Calculated properties

NiSi$_5$P$_4$ in I$\bar{4}$, #82
functional: r²SCAN+rVV10
magnetization M: 0.0 μ_B/atom

TiP-type HfAs
functional: r2SCAN
magnetization M: 0.0 μ_B/atom

Na5YO4 in P21212
functional: r2SCAN
magnetization M: 0.0 μ_B/atom

Na5Co3Mn2O10 in C2/m
functional: r²SCAN+U
remark: the magnetic order is undecided
magnetization M: 0.0 μ_B/atom

iron(II) fluoride in Cm, #8
functional: PBE
magnetization M: 0.0 μ_B/atom
observed: FeF2 (amorphous): saturation moment per atom = 1.3 μB (film, approximate; saturated at high field, below 21 K, magnetization)

Sr$_2$CaUO$_6$ in P2$_1$/c, #14
functional: r2SCAN
magnetization M: 0.0 μ_B/atom

Mn$_6$PtGa in P4/mmm, #123
functional: r2SCAN
magnetization M: 0.9 μ_B/atom

Lu2NiOs3 in P63/mmc
functional: PBE
magnetization M: 0.0 μ_B/atom

Li$_4$EuYbSn$_2$ in P4/mmm, #123
functional: r2SCAN
magnetization M: 0.0 μ_B/atom

Ba₂CrRuO₆ in P6̄m2
functional: r2SCAN
magnetization M: 0.0 μ_B/atom

half-Heusler TiNiGe
functional: r2SCAN
magnetization M: 0.0 μ_B/atom

Be$_2$GeSiN$_4$ in Pm, #6
functional: r²SCANh
magnetization M: 0.0 μ_B/atom

CaNiRu$_2$B$_2$ in Imma, #74
functional: r2SCAN
magnetization M: 0.0 μ_B/atom

Ga2I3 in P21/c
functional: r²SCAN+rVV10
magnetization M: 0.0 μ_B/atom

Mn$_2$CoH$_7$ in C2, #5
functional: r2SCAN
magnetization M: 0.0 μ_B/atom

NiHf$_2$Te$_2$ in R$\bar{3}$m, #166
functional: PBE
magnetization M: 0.0 μ_B/atom